Calculated properties

Ni3Ti-type TiPt3, Bi substitutional on Ti (Bi_Ti) (site 2 of 2), 1 in 12
functional: HSE
substitution energy: 3.80 eV

In2Ga3AlSb6 (P-4m2), Ge substituting for Sb (site 1 of 3), 1 in 12
functional: GGA-PBEsol
substitution energy: 0.66 eV

TiMoAuAl (Pmmm), Hf substituting for Ti, 1 in 8
functional: SCAN+rVV10
remark: doubtful: it includes the strain energy of another functional's geometry
substitution energy: 0.28 eV

L12 Pt3Sn (Pm-3m), Sc substituting for Sn, 1 in 8
functional: OFR2
remark: doubtful: it includes the strain energy of another functional's geometry
substitution energy: -2.85 eV

Li2CaMgCl6 (R3), Ag substituting for Mg, 1 in 4
functional: r2SCAN+D3(BJ)-ATM
substitution energy: 5.43 eV

Zr3IrRhAuZn3 (P3), Ag substitutional on Ir (Ag_Ir), 1 in 6
functional: r2SCAN+rVV10
remark: doubtful: it includes the strain energy of another functional's geometry
substitution energy: 1.75 eV

AuSnSbTe3 (P2_1/m), Bi substitutional on Te (Bi_Te) (next to 3 Au, 1 Sb and 2 Sn), 1 in 12
functional: AM05
remark: doubtful: it includes the strain energy of another functional's geometry
substitution energy: 0.45 eV

Hf2TiNbSi8 (C222), Ta substitutional on Hf (Ta_Hf), 1 in 8
functional: PET-OMAD-S (machine-learned potential)
substitution energy: -0.03 eV

V3SiC (Cmcm), P substitutional on C (P_C), 1 in 6
functional: MS-B86bl
remark: doubtful: it includes the strain energy of another functional's geometry
substitution energy: 1.75 eV

ZrPdAl5 (P4/mmm), Pt substitutional on Pd (Pt_Pd), 1 in 4
functional: r²SCAN
substitution energy: -0.77 eV

Ca2PtAu (Amm2), Zr substitutional on Ca (Zr_Ca) (next to 4 Au and 3 Pt), 1 in 12
functional: HSE
remark: doubtful
substitution energy: 0.50 eV

Ti2W2C3 (R3m), Nb substitutional on Ti (Nb_Ti) (3-fold site), 1 in 8
functional: r2SCAN+rVV10+SOC
remark: doubtful: it includes the strain energy of another functional's geometry
substitution energy: 0.31 eV

D019 Ni3In, Mo substitutional on Ni (Mo_Ni), 1 in 18
functional: GGA-PBEsol
substitution energy: 0.74 eV

MnGa2Se4 (I-4), Ag substituting for Mn, 1 in 5
functional: r2SCAN+rVV10
substitution energy: 2.20 eV

TaW3N4 (Pmm2), Mo substitutional on W (Mo_W) (site 2 of 3), 1 in 12
functional: GGA-PBEsol
substitution energy: -0.54 eV

La4Sb3Bi (I4/mmm), Si substitutional on Sb (Si_Sb) (site 2 of 2), 1 in 12
functional: r2SCAN+SOC
substitution energy: 2.27 eV

α-WP2, N substitutional on P (N_P) (6-fold site), 1 in 24
functional: vdW-DF
remark: doubtful: it includes the strain energy of another functional's geometry
substitution energy: 1.22 eV

Ca2Pt2Ga (P-1), Al substitutional on Ga (Al_Ga), 1 in 6
functional: GGA-PBEsol
substitution energy: -0.15 eV

Si3GeSn2 (P3m1), Pb substitutional on Si (Pb_Si) (site 5 of 6), 1 in 18
functional: r2SCAN+rVV10
substitution energy: 0.87 eV

AgAl5 (P4/mmm), Ga substitutional on Al (Ga_Al) (site 1 of 3), 1 in 20
functional: r²SCAN
substitution energy: 0.19 eV

Be2HgZnTe4 (P3m1), As substitutional on Te (As_Te) (next to 1 Be and 3 Zn), 1 in 16
functional: HSE
remark: doubtful: it includes the strain energy of another functional's geometry
substitution energy: 0.90 eV

Ru3AuAl4 (Pmmm), Ga substitutional on Al (Ga_Al) (next to 6 Al and 8 Ru), 1 in 16
functional: GGA-PBEsol
substitution energy: 0.71 eV

Zr2Si (I4/mcm), Ni substitutional on Si (Ni_Si), 1 in 8
functional: GGA-PBEsol
substitution energy: 1.98 eV

HfZrCS (P-6m2), Se substitutional on S (Se_S) (next to 6 Hf), 1 in 8
functional: PET-MAD-S 1.6 (machine-learned potential)
substitution energy: 0.87 eV

TiPtSTe3 (P3m1), N substitutional on S (N_S), 1 in 4
functional: MS-B86bl
remark: doubtful: it includes the strain energy of another functional's geometry
substitution energy: 0.96 eV

Sr3ScRhO6 (R-3c), La substitutional on Sr (La_Sr), 1 in 12
functional: PET-OMat-S+D3(BJ) (machine-learned potential)
substitution energy: -1.10 eV

CrWCN (P3m1), S substitutional on N (S_N), 1 in 9
functional: LDA
remark: doubtful: it includes the strain energy of another functional's geometry
substitution energy: 2.11 eV

SnTiO3 (P-1), Bi substitutional on Sn (Bi_Sn), 1 in 6
functional: N12
substitution energy: 1.56 eV

kesterite BeCu2SnSe4, Bi substitutional on Sn (Bi_Sn), 1 in 4
functional: r²SCAN
substitution energy: 1.10 eV

Ca2MgAg4Al3 (P-4m2), Ga substitutional on Mg (Ga_Mg), 1 in 4
functional: PET-OMat-S (machine-learned potential)
substitution energy: -0.02 eV

Ag2CdSiS4 (Pmn2_1), vanadium substitutional on Cd, 1 in 4
functional: r2SCAN+rVV10
remark: doubtful: it includes the strain energy of another functional's geometry
substitution energy: 0.15 eV

HfW3N2 (P4mm), O substitutional on N (O_N) (next to 4 Hf and 2 W), 1 in 8
functional: r²SCAN
substitution energy: -1.47 eV